DFT results

crystal  space group  case  method  remark  result  measured
FeI6Pb2  Fm-3m, no. 225  -  LDA  -  V/N 30.4 Å³/atom  -
CaO6Ru2Sr  Imm2, no. 44  +2% strain along [100], no Poisson relaxation  PBEsol  -  N(E) within ~0.2 eV of E_F 0.541 states/eV per atom; spin polarisation near the Fermi level -25.85 %; largest atomic spin magnetic moment 1.252 μ_B; strain energy 3.482 meV atom⁻¹; σ (uniaxial, tension positive) 5.245 GPa  -
C2Ge5Si  R3m, no. 160  +1% (0001) biaxial strain  GFN1-xTB (tight binding)  -  V/N 18.4 Å³/atom  -
Li5In4  P-3m1  +0.8% uniaxial strain along [11-20]  PET-OMAD-S (machine-learned potential)  -  V/N 18.9 Å³/atom  -
MoNTi  Imma, no. 74  uniaxial [010] strain of +0.5%  PET-OMAD-S (machine-learned potential)  -  V/N 11.8 Å³/atom  -
NiSi4Ti2W  Pm, no. 6  -  PBEsol  -  shortest Ni–X distance (X in the first shell) 2.283 Å; longest center-to-vertex distance in the Ni coordination polyhedron 2.855 Å  -
InSnO3Br  Pmmm  -  MACE-MPA-0 (machine-learned potential)  without LO-TO splitting  highest-frequency Γ mode without LO–TO splitting 603 cm⁻¹  -
Cs2AgBiBr6 (caesium silver bismuth bromide)  Fm-3m, no. 225  uniaxial [111] strain of -0.75%  PET-MAD-S 1.6 (machine-learned potential)  -  V/N 36.3 Å³/atom  -
CdSe (cadmium(II) selenide)  Fm-3m, no. 225  relaxed from the rocksalt structure  PBE+D3(BJ)  -  a 5.653 Å; density ρ 7.036 g/cm^3; mean nearest-neighbour distance 2.827 Å; shortest interatomic distance involving Cd 2.827 Å  CdSe (P63mc): density = 5.74 g/cm³ (300 K)
AsIn2Sb  P-4m2, no. 115  -  WC  -  V/N 31.1 Å³/atom  -
AgMnO4Os  P4122, no. 91  -  PBE+U  -  magnetic moment per atom 0.29 μB per atom  -
Co2MoVP4  P-6m2  -  PW91  -  N(E) within ~0.2 eV of E_F 0.476 states/eV per atom  -